When AgCuO2(010) (P2_1/c) (8.2 Å film) is calculated with r²SCAN+D4+SOC, the work function is 5.80 eV.
We ran optB88-vdW on Si substituting for Sn in delta-AuSn (P63/mmc) (12.5% Si) and found that its density of states within about 0.4 eV of the Fermi level is 0.370 states/eV per atom.
When the (010) surface of WPt5 (Cmmm) (5.9 Å film) is calculated with optB88-vdW, the work function is 5.04 eV.
When SrMnPdAs2(100) (I-4m2) (8.3 Å film) is calculated with PBEsol+DMFT, the largest lasting moment of a d shell in the paramagnet is 3.232 μB and the largest instantaneous moment of a d shell is 3.430 μB.
We ran optPBE-vdW on Zn3S2Te(10-10) (P6_3mc) (10.3 Å film) and found that its theoretical band gap is 0.35 eV.
We ran r²SCAN on SnGe9 (Imm2) and found that its density of states within about 0.4 eV of the Fermi level is 0.028 states/eV per atom.
We ran r²SCAN on a neutral hydrogen interstitial defect in Nb10Ga3Sn3 (P1) (32-atom cell) and found that its largest shift of a host atom is 0.053 Å.
We ran HSE on the (110) face of potassium tetrafluoropalladate(II) (C2/m) (15.0 Å film) and found that its theoretical band gap is 4.16 eV.
When Ba2Zn4InGe3 (P-4m2) is calculated with GGA-PBEsol, the density of states within about 0.4 eV of the Fermi level is 0.292 states/eV per atom.
We ran r²SCAN on FePt5Zn4 (P4/mmm) and found that its density of states within about 0.2 eV of the Fermi level is 0.327 states/eV per atom, its spin polarisation near the Fermi level is -33.97 % and its largest spin moment on one atom is 3.376 μB.
We ran r²SCAN on Sr3RuC4(010) (C2/m) (5.6 Å film) and found that its surface energy is 1.17 J/m².
When MoCuAl4(101) (P4/mmm) (16.9 Å film) is calculated with HSE, the theoretical band gap is 0.00 eV.
When Si substituting for Ga (site 1 of 2) in InGaAlP3 (Pm) (1 in 4) is calculated with LAK, the theoretical widest gap near the Fermi level is 1.623 eV and the theoretical gap between filled and empty levels is 0.000 eV.
We ran r²SCAN on ZrW2CrN2 (P4mm) and found that its lattice constant a is 3.071 Å, its lattice constant c is 7.634 Å, its density is 12.43 g/cm³, its mean distance to the nearest neighbour is 2.131 Å and its mean distance from Zr to its 5 nearest neighbours is 2.225 Å.
We ran HSE12s on Fe4Ge(110) (I4/m) (4.4 Å film) and found that its density of states within about 0.2 eV of the Fermi level is 0.363 states/eV per atom, its spin polarisation near the Fermi level is -27.56 % and its largest spin moment on one atom is 3.370 μB.
When Ti3MoN2(100) (C2/m) (8.5 Å film) is calculated with HSE, the theoretical band gap is 0.00 eV.
We ran r²SCAN on PtPd8Sn2(001) (Immm) (5.9 Å film) and found that its surface energy is 1.45 J/m².
We ran r²SCAN on Ni2Zn2Ge(10-10) (P-3m1) (13.6 Å film) and found that its mean distance to the nearest neighbour is 2.382 Å, its distance between the film's outermost nuclei is 12.32 Å and its shortest distance between two atoms is 2.252 Å.
We ran mBEEF on a neutral strontium vacancy in SrMgRh4 (F-43m) (24-atom cell, from the pure elements) (remark: doubtful: it includes the strain energy of another functional's geometry) and found that its formation energy is 2.23 eV.
When Y4BSe2S (Cmmm) is calculated with GGA-PBEsol, the density of states within about 0.4 eV of the Fermi level is 0.309 states/eV per atom, the shear modulus (Hill average) is 55.13 GPa, the Young's modulus (Hill average) is 136.2 GPa, the energy of mixing from Y4BSe3 and Y4BS3 in the Cmmm structure is 45.16 meV/atom, the Poisson's ratio (Hill average) is 0.235 and the longitudinal speed of sound in a polycrystal is 5.455 km/s.
We ran vdW-DF3-opt1 on La2Pd2Ge(100) (P4/mbm) (11.3 Å film) (remark: doubtful) and found that its density of states within about 0.2 eV of the Fermi level is 0.566 states/eV per atom.
When Fe substituting for Ru in RuSn2 (I4/mcm) (12.5% Fe) is calculated with GGA-PBEsol, the lattice constant a is 6.409 Å, the lattice constant c is 5.604 Å, the mean distance from the doped site to its 10 nearest neighbours is 2.775 Å and the change in volume per atom is -0.239 %.
We ran WC on the (100) surface of Ba2HgSbBi (Cmc21) (9.8 Å film) (remark: doubtful: it includes the strain energy of another functional's geometry) and found that its surface energy is 0.56 J/m².
We ran r²SCAN on a neutral nickel antisite on the rhenium site in nickel(II) perrhenate (P-3m1) (33-atom cell, from the pure elements) (remark: doubtful: it includes the strain energy of another functional's geometry) and found that its formation energy is 10.17 eV.
When TiTaWAl(110) (P4mm) (11.5 Å film) is calculated with LDA, the work function is 4.99 eV.
When a neutral As vacancy in Ca2AsH (Cmcm) (32-atom cell) is calculated with PBEsol+D3(BJ) (remark: doubtful: the moment doesn't fit the electron count, so bands are partly filled on this k-mesh), the net spin moment of the cell is 0.886 μB and the largest spin moment on one atom is 0.022 μB.
We ran SevenNet-l3i5 (machine-learned potential) on a gadolinium-for-lanthanum substitution in La3Pt2CuIn3 (P31m) (1 in 9) and found that its substitution energy is 0.00 eV.
When a neutral hydrogen interstitial defect in Cd5HgSSe5 (R3) (24-atom cell, from the pure elements) is calculated with r²SCAN+D4 (remark: doubtful: it includes the strain energy of another functional's geometry), the formation energy is 1.55 eV.
We ran r²SCAN+D3(BJ)-ATM on calcium hafnium oxide(11-20) (R-3) (8.3 Å film) and found that its surface energy is 1.54 J/m².
We ran HSE on a neutral gallium vacancy in HfRuPdGa (I-4m2) (32-atom cell, from the pure elements) (remark: doubtful: it includes the strain energy of another functional's geometry) and found that its formation energy is 3.14 eV.
When a neutral Pb vacancy (site 4 of 4) in Pb8SSe7 (Pmmm) (32-atom cell) is calculated with GGA-PBEsol (remark: doubtful: the moment doesn't fit the electron count, so bands are partly filled on this k-mesh), the net spin moment of the cell is 0.529 μB and the largest spin moment on one atom is 0.055 μB.
When a neutral magnesium interstitial in MgZr6Bi2 (P31m) (27-atom cell, from the pure elements) is calculated with HSE (remark: doubtful: it includes the strain energy of another functional's geometry), the formation energy is 3.19 eV.